At the harmonic transition-state theory on rev-vdW-DF2 level, the reaction CH3OH* → CH3O* + H* on Rh(111) precovered with 3.0 CH2CHCH2 per nm² (1.01 nm² cell) (remark: this method missed its lab check on clean surfaces' barriers) shows a log10 of the forward rate constant in s⁻¹ at 200 °C of 6.4, a log10 of the forward rate constant in s⁻¹ at 300 °C of 7.3, a log10 of the forward rate constant in s⁻¹ at 400 °C of 7.9 and a log10 kb (s⁻¹ per site, unit coverages) at 300 °C of 6.9.
At the harmonic transition-state theory on rev-vdW-DF2 level, the elementary step BH* → B* + H* on O/Mo(110) (O precoverage 8.0 nm⁻²) (supercell area of 1.12 nm²) (remark: this method missed its lab check on clean surfaces' barriers; the barrier may be too high, as the path starts above the reactants' lowest state) shows a log10 of the forward rate constant in s⁻¹ at 200 °C of 7.9, a log10 of the forward rate constant in s⁻¹ at 300 °C of 8.8, a log10 of the forward rate constant in s⁻¹ at 400 °C of 9.4 and a log10 kb (s⁻¹ per site, unit coverages) at 300 °C of 9.5.
At the harmonic transition-state theory on RPBE//rev-vdW-DF2 level, the bond-breaking step that turns adsorbed CH3CHCH into adsorbed CH2CHCH plus hydrogen adatom on Ni/Si-terminated NiSi(111) shows a log10 of the forward rate constant in s⁻¹ at 200 °C of -3.5, a log10 of the forward rate constant in s⁻¹ at 300 °C of -0.6, a log10 of the forward rate constant in s⁻¹ at 400 °C of 1.4 and a log10 kb (s⁻¹ per site, unit coverages) at 300 °C of 0.2.
According to harmonic transition-state theory on optB88-vdW//rev-vdW-DF2, the reaction Ru(CH2CHCHCH2)(PhEt)* + O* → Ru(PhEt)* + CH2CHCHCH2O* on Ru(10-15) (PhEt: ethylbenzene) (remark: the same calculation in rev-vdW-DF2 missed its lab check on barriers; only an estimate, as no saddle converged) has a log10 of the forward rate constant in s⁻¹ at 200 °C, per site at unit coverages of 1.4, a log10 of the forward rate constant in s⁻¹ at 300 °C, per site at unit coverages of 3.3, a log10 of the forward rate constant in s⁻¹ at 400 °C, per site at unit coverages of 4.7 and a log10 kb (s⁻¹ per site, unit coverages) at 300 °C of -1.3.
At the harmonic transition-state theory on optB88-vdW//rev-vdW-DF2 level, the reaction Ir(MeCp)(cod)* → Ir(cyclo[C(CH2)CHCHCHCH])(cod)* + H* on Ir(111) precovered with 0.6 (MeCp) per nm² (1.61 nm² cell, cod: 1,5-cyclooctadiene) (remark: the same calculation in rev-vdW-DF2 missed its lab check on clean surfaces' barriers; may be too fast, as any rise to the separated fragments isn't counted) shows a log10 of the forward rate constant in s⁻¹ at 200 °C of 3.5, a log10 of the forward rate constant in s⁻¹ at 300 °C of 5.1 and a log10 of the forward rate constant in s⁻¹ at 400 °C of 6.2.
At the harmonic transition-state theory on rev-vdW-DF2 level, the elementary step CH3CCH3* → CH3CCH2* + H* over the silicon-terminated (021) facet of C49-phase TiSi2 (axis convention a < c < b) (remark: this method missed its lab check on barriers) shows a log10 of the forward rate constant in s⁻¹ at 200 °C of 9.1, a log10 of the forward rate constant in s⁻¹ at 300 °C of 9.8, a log10 of the forward rate constant in s⁻¹ at 400 °C of 10.3 and a log10 kb (s⁻¹ per site, unit coverages) at 300 °C of 6.3.
At the harmonic transition-state theory on r2SCAN+rVV10//rev-vdW-DF2 level, the reaction PF* → F* + P* on Al-terminated RuAl(100) (remark: the same calculation in rev-vdW-DF2 missed its lab check on barriers; no saddle, as the path falls straight to the products) shows a log10 of the forward rate constant in s⁻¹ at 200 °C of 12.0, a log10 of the forward rate constant in s⁻¹ at 300 °C of 12.0, a log10 of the forward rate constant in s⁻¹ at 400 °C of 12.1 and a log10 kb (s⁻¹ per site, unit coverages) at 300 °C of -8.8.
According to harmonic transition-state theory on optB88-vdW//rev-vdW-DF2, the bond-breaking step that turns adsorbed AlH3Cl into adsorbed AlH2Cl plus hydrogen adatom on Al/Rh-terminated RhAl(110) (remark: the same calculation in rev-vdW-DF2 missed its lab check on barriers) has a log10 of the forward rate constant in s⁻¹ at 200 °C of 12.6, a log10 of the forward rate constant in s⁻¹ at 300 °C of 12.7, a log10 of the forward rate constant in s⁻¹ at 400 °C of 12.8 and a log10 kb (s⁻¹ per site, unit coverages) at 300 °C of 8.6.